{"compound": "rock-salt yttrium nitride", "system": "+3.6% shear strain between [001] and [110]", "method": "SG4", "wavenumber of the lowest-lying optical phonon at the Brillouin zone centre (negative if imaginary) [cm^-1]": 179.8}
{"compound": "indium monosulfide (InS)", "space_group": "Pnnm", "system": "+1% biaxial strain in the (100) plane, other dimensions held", "method": "RS-DDH", "calculated electronic band gap [eV]": 2.15, "lab value": "unstrained InS (orthorhombic, Pnnm): band gap = 1.9 eV"}
{"compound": "MgZn3Se3Te", "space_group": "P3m1", "system": "+1% biaxial strain in the (11-20) plane", "method": "r²SCAN", "total energy per atom referenced to zero strain [meV/atom]": 1.575, "mean biaxial stress (tension positive) [GPa]": 1.003}
{"compound": "BaRuIrGe2", "space_group": "F222", "method": "AM05+U", "calculated electronic band gap [eV]": 0.00}
{"compound": "Cr2MoVN4", "space_group": "P3m1", "system": "+1.6% biaxial strain in the (0001) plane", "method": "GGA-PBEsol", "wavenumber of the lowest-lying optical phonon at the Brillouin zone centre (negative if imaginary) [cm^-1]": 158.3}
{"compound": "RuCuGa", "space_group": "P4/nmm", "method": "vdW-DF-cx", "DOS within ~0.2 eV of E_F [states/eV per atom]": 0.611}
{"compound": "Ag4Al3", "space_group": "Immm", "system": "+2% biaxial strain in the (001) plane", "method": "r²SCAN", "DOS within ~0.2 eV of E_F [states/eV per atom]": 0.264, "total energy per atom referenced to zero strain [meV/atom]": 6.260, "mean biaxial stress (tension positive) [GPa]": 3.040}
{"compound": "ScSeF", "space_group": "C2/m", "method": "DFT-LDA", "wavenumber of the lowest-lying optical phonon at the Brillouin zone centre (negative if imaginary) [cm^-1]": 89.69}
{"compound": "Au3Zn", "space_group": "Cmmm", "system": "on the lattice of Au3Ag", "method": "HSE03", "DOS within ~0.2 eV of E_F [states/eV per atom]": 0.216}
{"compound": "MgSc2CAs", "space_group": "P4/mmm", "method": "SCAN", "remark": "doubtful: it includes the strain energy of another functional's geometry", "formation enthalpy [eV per atom]": -0.76}
{"compound": "ordered Cd0.5Hg0.5Se", "space_group": "Cm", "method": "DFT-LDA", "volume [Å^3/atom]": 27.8}
{"compound": "Fe3Sn2Pb", "space_group": "P-6m2", "method": "PBEsol+SOC", "DOS within ~0.2 eV of E_F [states/eV per atom]": 0.800, "maximum atom-resolved spin moment [μ_B]": 2.267, "maximum absolute site-resolved orbital moment m_orb [μ_B]": 0.079}
{"compound": "IrPTe", "space_group": "P2_13", "method": "r²SCAN+D3(BJ)-ATM", "formation enthalpy [eV per atom]": -0.61}
{"compound": "Zn6S2TeSe3", "space_group": "P1", "system": "-1.5% uniaxial strain along [001]", "method": "GLLB-SC", "calculated direct band gap [eV]": 2.380}
{"compound": "Y3Cu3SiGe2", "space_group": "P-62m", "method": "HSE", "formation enthalpy [eV per atom]": -0.74}
{"compound": "MgZn3S2Se2", "space_group": "R3m", "system": "+1% uniaxial strain along [0001], other dimensions held", "method": "GGA-PBEsol", "calculated electronic band gap [eV]": 1.36}
{"compound": "RuIn2", "space_group": "Fddd", "system": "at 3 GPa", "method": "HSEsol", "calculated electronic band gap [eV]": 0.00}
{"compound": "Al2Sn2Se3S", "space_group": "Fmm2", "system": "-3% uniaxial strain along [010]", "method": "GGA-PBEsol", "wavenumber of the lowest-lying optical phonon at the Brillouin zone centre (negative if imaginary) [cm^-1]": 50.84}
{"compound": "Al4P3As", "space_group": "P-4m2", "system": "-1% biaxial strain in the (001) plane", "method": "GGA-PBEsol", "remark": "without LO-TO splitting", "maximum zone-center phonon frequency (no LO-TO splitting) [cm^-1]": 466}
{"compound": "Ba2Ca2O2SeTe", "space_group": "P3m1", "method": "r²SCAN", "wavenumber of the lowest-lying optical phonon at the Brillouin zone centre (negative if imaginary) [cm^-1]": 49.50, "average electronic part of the relative permittivity": 4.062, "direction-averaged n(0)": 2.015, "Δn (n_e − n_o)": -0.019}
{"compound": "Ba2CaH6", "space_group": "Fm-3m", "method": "PET-OMAD-S+D3(BJ) (machine-learned potential)", "bulk modulus K [GPa]": 29}
{"compound": "BaCu4As2", "space_group": "Cmmm", "system": "-1.2% biaxial strain in the (100) plane", "method": "r²SCAN", "remark": "without LO-TO splitting", "maximum zone-center phonon frequency (no LO-TO splitting) [cm^-1]": 257}
{"compound": "Sr2ZnCd3Ge2Si2", "space_group": "C2", "method": "r²SCAN+SOC", "remark": "doubtful: the cell and its end members may not have kept one structure", "alloy formation enthalpy from the I4mm parent compounds SrZn2GeSi and SrCd2GeSi [meV/atom]": 11.97}
{"compound": "CdZn5Se6", "space_group": "R3m", "method": "r²SCAN", "ρ_calc [g/cm³]": 5.335, "mean NN distance [Å]": 2.465, "lattice parameter along the a axis [Å]": 4.050, "c-axis length [Å]": 60.02, "mean distance d_avg of the 4 nearest atoms from the Se site [Å]": 2.489}